Simulation summary

With DFT (r2SCAN), we obtain for a S–C defect pair (SO–CO) in monoclinic hafnium(IV) oxide (minimum-energy configuration at every charge state) (remark: not checked against measurements) a relaxation volume in charge state +1 with the Fermi level at the valence band maximum of 5.6 Å³ and a defect relaxation volume in charge state +1 at E_F = E_CBM of 6.5 Å³.
Calculations on a Hf–F defect pair (HfAl–FO) in α-aluminum(III) oxide [R-3c, No. 167] (minimum-energy configuration at every charge state) with DFT (r2SCAN) (remark: not checked against measurements) yield a V_rel (q = 0) of 18.0 Å³, a slope of the defect formation energy versus biaxial strain in the (001) plane (tensile positive) for charge state 0 of -535 meV/%, a rate of change of the formation energy with uniaxial-stress tensile strain along [100], q = 0, lowest value over orientations of -198 meV/% and a strain derivative of the defect formation energy for uniaxial stress along [100] (tensile strain positive), charge state 0, maximum over defect orientations of -171 meV/%.